Simulation summary

At the DD-RSH-CAM level, the Nb_{Al} defect in cubic ordered AlSb₀.₇₅As₀.₂₅ (P4̄3m) (alloy with ordered site occupancies) shows a distance from the Nb atom to its nearest neighbour, As (charge +1) of 2.55 Å, a displacement of the Nb atom from the lattice site (charge +1) of 0.13 Å, a distance from the Nb atom to its nearest neighbour, As (charge 0) of 2.58 Å, a displacement of the Nb atom from the lattice site (charge 0) of 0.12 Å, a distance from the Nb atom to its nearest neighbour, As (charge -1) of 2.57 Å and a displacement of the Nb atom from the lattice site (charge -1) of 0.40 Å.